DFT results

[DFT (PBEsol)] SiGe (space group Imm2), (010) face, 3.9 Å film, hydrogen-capped: slab thickness between the outermost non-H nuclei = 1.928 Å, shortest distance between non-H atoms = 2.358 Å
[DFT (PBE)] Si (space group C2/m), (100) face, 10.4 Å film, hydrogen-capped: slab thickness between the outermost non-H nuclei = 8.043 Å, shortest distance between non-H atoms = 2.312 Å
[DFT (PBE)] GeSi3 (space group P2/m), (100) surface, 19.2 Å film, hydrogen-capped: slab thickness between the outermost non-H nuclei = 16.78 Å, shortest distance between non-H atoms = 2.360 Å
[DFT (PBE)] Ge, (111) face, 6.7 Å film, hydrogen-capped: slab thickness between the outermost non-H nuclei = 4.038 Å, shortest distance between non-H atoms = 2.471 Å
[DFT (PBE)] Sn₂SiGe₃ (space group Cm), (010) face, 6.4 Å film, hydrogen-capped: slab thickness between the outermost non-H nuclei = 4.240 Å, shortest distance between non-H atoms = 2.415 Å
[DFT (PBE)] SnSiGe₂ (space group I4̄2d), (110) face, 4.2 Å film, hydrogen-capped: slab thickness between the outermost non-H nuclei = 2.183 Å, shortest distance between non-H atoms = 2.407 Å
[DFT (PBE)] SnGe₃ (space group R3m), (112̄0) face, 8.5 Å film, hydrogen-capped: slab thickness between the outermost non-H nuclei = 6.497 Å, shortest distance between non-H atoms = 2.477 Å
[DFT (r2SCAN)] Si3GeSn2 (space group Imm2), (100) surface, 4.1 Å film, hydrogen-capped: slab thickness between the outermost non-H nuclei = 2.266 Å, shortest distance between non-H atoms = 2.338 Å
[DFT (LDA)] bct C (space group I4/mmm), (101) face, 4.3 Å film, hydrogen-capped: slab thickness between the outermost non-H nuclei = 2.890 Å, shortest distance between non-H atoms = 1.496 Å
[DFT (PBE)] Ge₃Si (space group P3m1), (112̄0) face, 8.0 Å film, hydrogen-capped: slab thickness between the outermost non-H nuclei = 6.007 Å, shortest distance between non-H atoms = 2.413 Å
[DFT (PBE)] 2H-SiC (space group P63mc), (10-10) surface, 10.7 Å film, hydrogen-capped: slab thickness between the outermost non-H nuclei = 8.877 Å, shortest distance between non-H atoms = 1.881 Å
[DFT (PBEsol)] GeSi₅ (space group Imm2), (010) face, 17.4 Å film, hydrogen-capped: slab thickness between the outermost non-H nuclei = 15.48 Å, shortest distance between non-H atoms = 2.346 Å
[DFT (PBEsol)] SnSi₂ (space group Imma), (100) face, 8.1 Å film, hydrogen-capped: slab thickness between the outermost non-H nuclei = 6.381 Å, shortest distance between non-H atoms = 2.342 Å
[DFT (PBEsol)] SnSi (space group Pmma), (100) surface, 6.4 Å film, hydrogen-capped: slab thickness between the outermost non-H nuclei = 4.412 Å, shortest distance between non-H atoms = 2.351 Å